Calculated properties

Y$_{3}$Mg$_{4}$ (space group I4/mmm)
functional: r²SCAN
permittivity at 633 nm (ε1): -6.5
permittivity at 633 nm (ε2): 16